Simulation summary

## Nb6TaZr [Amm2, #38], +3.6% [001]/[010] shear strain
TASK results
density of states within about 0.2 eV of the Fermi level: 1.329 states/eV per atom